1. RbW3Cl9 [#147], (10-10) slab, 2 Cl termination above Cl, from the bulk band edges: hybrid DFT (HSE06) EA 4.40 eV
2. ScVxAs1−xO4 (x = 0.25) [#141], chemically disordered alloy: DFT (r2SCAN) ΔH_mix -0.2 meV atom⁻¹, regular-solution interaction parameter -0.005 eV per shared site, density 4.25 g/cc, unit-cell volume increase over the Vegard value 0.0 %
3. calcium fluoride [#225], yttrium on the calcium site: hybrid DFT (HSE06) (remark: shallow levels aren't counted) highest thermodynamically stable charge state 1 e
4. BaCuScTe3 [#63], (001) slab, half a plane of BaCuTe termination above Te, from the bulk band edges: r2SCAN+rVV10 EA 3.72 eV
5. Zr5Sb3 [#62], (010) slab, Sb termination above Zr: DFT (r2SCAN) work function Φ 4.05 eV
6. AgAlxGa1−xSe2 (x = 0.75) [#122], chemically disordered alloy: hybrid DFT (HSE06) calculated band gap including spin-orbit coupling 2.01 eV, calculated bowing parameter b of the energy gap 0.22 eV
7. Dy2Ni2Al [Immm], (011) surface, ending in Dy over Ni: DFT (r2SCAN) work function Φ 2.92 eV
8. Mn3NiIr4 [#47], (112) slab, Mn3NiIr4 termination above Mn3NiIr4: DFT (r2SCAN) change in distance of the outermost Ir atoms from the slab midplane on relaxation -0.07 Å, change in distance of the outermost Mn atoms from the slab midplane on relaxation 0.07 Å, change in distance of the outermost Ni atoms from the slab midplane on relaxation -0.07 Å